{"compound": "interface of β-Al₀.₅In₀.₂₅Ga₁.₂₅O₃ with β-Al₁.₂₅In₀.₂₅Ga₀.₅O₃, coherently strained to (2̄01)-oriented β-AlIn₀.₅Ga₀.₅O₃", "method": "a dielectric-dependent hybrid+SOC", "electron barrier from the first layer into the second [eV]": 0.446, "theoretical first layer's gap [eV]": 5.06, "theoretical second layer's gap [eV]": 5.83}
{"compound": "interface of HgₓZn₁₋ₓTe (x = 0.6875) with Hg₀.₃₇₅Cd₀.₆₂₅S₀.₂₅Te₀.₇₅, coherently strained to (110)-oriented CdTe", "method": "HSE06+SOC", "electron barrier from the first layer into the second [eV]": 0.0175, "hole barrier from the first layer into the second [eV]": 0.237, "theoretical first layer's gap [eV]": 0.124, "theoretical second layer's gap [eV]": 0.378}
{"compound": "In0.625Ga0.375As/In0.1875Al0.6875Ga0.125As0.5625Sb0.4375 on InP(001)", "method": "HSE06+SOC", "electron barrier from the first layer into the second [eV]": 1.07, "hole barrier from the first layer into the second [eV]": -0.0757, "theoretical first layer's gap [eV]": 0.536, "theoretical second layer's gap [eV]": 1.53}
{"compound": "Si0.71875Ge0.28125/Si on Si(001)", "method": "HSE06+SOC", "electron barrier from the first layer into the second [eV]": -0.0889, "hole barrier from the first layer into the second [eV]": 0.297, "theoretical first layer's gap [eV]": 0.915, "theoretical second layer's gap [eV]": 1.12}
{"compound": "interface of GaAs with ZnS₁₋ₓTeₓ (x = 0.5), coherently strained to (110)-oriented GaAs", "method": "HSE06+SOC", "remark": "this method failed a lab check: barrier for electrons", "electron barrier from the first layer into the second [eV]": 0.437}
{"compound": "interface of InP with MgSe, coherently strained to (110)-oriented InP", "method": "HSE06+SOC", "remark": "this method failed a lab check: barrier for electrons", "electron barrier from the first layer into the second [eV]": 0.751}
{"compound": "interface of In₀.₃₁₂₅Ga₀.₆₈₇₅As₀.₂₅Sb₀.₇₅ with In₀.₅₆₂₅Al₀.₄₃₇₅As₀.₄₃₇₅Sb₀.₅₆₂₅, coherently strained to (001)-oriented GaSb", "method": "HSE06+SOC", "electron barrier from the first layer into the second [eV]": 0.276, "hole barrier from the first layer into the second [eV]": 0.285, "theoretical first layer's gap [eV]": 0.313, "theoretical second layer's gap [eV]": 0.874}
{"compound": "interface of InAs with InₓAl₁₋ₓAs (x = 0.625), coherently strained to (001)-oriented In₀.₇₅Al₀.₂₅As", "method": "HSE06+SOC", "electron barrier from the first layer into the second [eV]": 0.497, "hole barrier from the first layer into the second [eV]": 0.231, "theoretical first layer's gap [eV]": 0.316, "theoretical second layer's gap [eV]": 1.04}